Calculated properties

compound, symmetry, method, cell length a [Å], b [Å], lattice parameter c [Å], volumetric mass density [g/cm3], average nearest-neighbor distance [Å], conventional-cell β [degrees]
Pb3Se2Te, C2/m, DFT-LDA, 18.99, 4.353, 8.700, 8.613, 3.035, 103.4